YTa6C3S6 (C2/m) by r²SCAN -> resistivity–mean free path product along the worst axis 202 ×10⁻¹⁶ Ω m²
C$_{18}$H$_{12}$N$_{6}$O$_{4}$Zn (C2) by r²SCAN+rVV10 shifted to the HSE06 gap -> zero-frequency electronic refractive index 1.79, high-frequency dielectric constant ε$_{∞}$ 3.19, index of refraction at 589 nm 1.84, long-wavelength refractive-index anisotropy 0.369, birefringence at 589 nm 0.417, Abbe number (ν$_{d}$) 21
Au2ZrSn (P4/mmm) by r²SCAN -> ratio of absorption cross-section to particle volume for a small sphere suspended in water at wavelengths of 400 to 700 nm 14 μm²/μm³, ratio of absorption cross-section to particle volume for a small sphere suspended in water at wavelengths of 700 to 1350 nm 6.2 μm²/μm³
C10H16B2Cl6P2 (Cmc21) by r²SCAN+rVV10 -> formation energy per atom -0.39 eV atom⁻¹
CaLaNi intermetallic (Cmcm) by r²SCAN -> average QTAIM atomic volume of Ca 26.0 Å3, average QTAIM atomic volume of La 38.7 Å3, average QTAIM atomic volume of Ni 23.7 Å3
thallium cadmium fluoride (Tl$_{2}$Cd$_{3}$F$_{8}$) (C2/m) by r²SCAN -> electron effective mass m* along a direction tilted 12° from the reciprocal axis a* 0.42 m₀, effective electron mass at 12° to the c direction 0.67 m₀, electron effective mass along [010] 0.81 m₀
Be$_{2}$Am$_{2}$GeO$_{7}$ (P$\bar{4}$2$_{1}$m) by r²SCAN -> EFG V$_{zz}$ (Be) -0.44 ×10²¹ V/m², η of the EFG at Be 0.55, unsigned quadrupole coupling constant (QCC) of Be 0.558 MHz, highest NQR transition frequency for Be 0.293 MHz, EFG V$_{zz}$ (Ge) 1.98 ×10²¹ V/m², η of the EFG at Ge 0.00
Mg$_{4}$In$_{3}$Bi intermetallic (Pmma) by r²SCAN -> λ$_{dip}$ (reflectance) 600 nm, reflectivity at the dip 76 %
SrCaLaBiO$_{6}$ (Pc) by r²SCAN shifted to the HSE06 gap -> refractive index (589 nm, 47° from c) 2.03, n (E ∥ b, λ = 589 nm) 2.05, refractive index at 589 nm for light polarized at 13° to a 2.06
CuSeO4·H2O (P-1) by r²SCAN -> valence-band separation E$_{v1}$ − E$_{v2}$ within the VBM spin channel 0.26 eV
vanadium ruthenium nitride (V$_{2}$RuN) (R3m) by r²SCAN -> L* (CIELAB colour) 86, CIE 1976 a* coordinate 1, CIELAB b* 0.00, colour coordinate C* (CIELAB) 2
WMoNiRu intermetallic (Pmmm) by r²SCAN (remark: metallic, and in good metals electrons carry most of the heat) -> electronic thermal conductivity from the Wiedemann–Franz law at 300 K 53 W/(m·K), Pugh's ratio B/G 2.31, speed of longitudinal sound waves 5.91 km s⁻¹, shear sound velocity 3.10 km s⁻¹, Debye-averaged speed of sound 3.46 km s⁻¹, Debye temperature θ$_{D}$ 430 K, minimum lattice thermal conductivity 1.2 W/(m·K)